First-principles data

[MS-PBEl] Pt3Al [Pm-3m]: near-Fermi-level density of states (DOS, window half-width ≈ 0.4 eV) = 0.529 states/eV per atom
[rev-vdW-DF2] Sb₈TeSe₂ [No. 12]: mixing energy relative to Sb₈Te₃ and Sb₈Se₃ in the R3̄m structure = 7.167 meV/atom
[PBEsol] ordered Hf₀.₅Zr₁.₅Au [No. 99]: near-Fermi-level density of states (DOS, window half-width ≈ 0.2 eV) = 0.475 states/eV per atom, GH = 49.75 GPa, Hill-averaged Young's modulus = 133.0 GPa, C11 = 198.0 GPa, C12 = 85.99 GPa, C13 = 121.0 GPa
[PET-MAD-S 1.6 (machine-learned potential)] Au5Ag [Cmmm]: atomic volume = 17.7 Å3/atom
[LDA] YCuBC [No. 129]: C33 = 282.2 GPa, C44 = 77.71 GPa, ν_VRH = 0.260, longitudinal acoustic velocity (polycrystalline average) = 6.804 km s⁻¹, isotropic aggregate VS = 3.875 km s⁻¹, θD from elastic constants = 561.3 K
[r2SCAN] Pt2ZnGa2 [P-3m1], Ag substituting for Zn, 1 in 6: cell length a = 4.258 angstrom, cell parameter along the c axis = 5.201 angstrom, average distance from the dopant site to its 6 nearest neighbors = 2.729 angstrom, volume change per atom = 1.080 %
[HSE06] Mg7YZn5 [Cm], neutral Mg vacancy (next to 6 Mg, 2 Y and 4 Zn), 26-atom cell, from the pure elements (remark: doubtful: it includes the strain energy of another functional's geometry): E_f = 0.73 eV
[HSE06] filled β-Mn-type Mo₃Ni₂N, neutral N vacancy (VN), 24-atom cell: near-Fermi-level density of states (DOS, window half-width ≈ 0.4 eV) = 0.519 states/eV per atom
[PBEsol] Fr₂NaTlF₆ [No. 225], neutral Tl vacancy (VTl), 40-atom cell: total magnetic moment per cell = 3 Bohr magnetons
[r2SCAN] molybdenum diarsenide [No. 36], neutral Mo vacancy (VMo), 36-atom cell, As-rich: E_f = 1.34 eV
[r2SCAN] Ca₂HfPbO₆ [No. 14] (remark: doubtful): harmonic mean of the directional hole effective masses = 1.201 m0
[r²SCAN0] KNaLaTaO₅ [No. 129], Mo dopant on a Ta site (MoTa), 1 in 4: computed energy gap between occupied and unoccupied states = 3.523 eV, total magnetic moment per cell = 1 Bohr magnetons, highest spin moment of any atom = 0.841 Bohr magnetons
[r2SCAN] Pd₈Zn₂As (001) [No. 71], 6.6 Å film: computed bandgap = 0.00 eV
[MVS] Sr₃HfFe₂O₉ [No. 164]: highest spin moment of any atom = 3.491 Bohr magnetons
[PET-OMat-S (machine-learned potential)] Ti₆C₃N₂ [No. 12]: ΔEf = -1.26 eV/atom
[PBEsol] NaBeP (112̄0) [No. 187], 9.1 Å film: specific surface energy = 1.02 J/m2